* α-barium hexafluorozirconate, mobile holes (h⁺): HSE06 with spin–orbit coupling (remark: The holes are so heavy that they may hop rather than move in bands, which the calculation assumes) Seebeck coefficient at 900 K and a carrier concentration of 1e+18 cm⁻³ 876 μV K⁻¹, Seebeck coefficient at 900 K and a carrier concentration of 1e+19 cm⁻³ 678 μV K⁻¹, Seebeck coefficient at 900 K and a carrier concentration of 1e+20 cm⁻³ 479 μV K⁻¹, Seebeck coefficient at 900 K and a carrier concentration of 1e+21 cm⁻³ 282 μV K⁻¹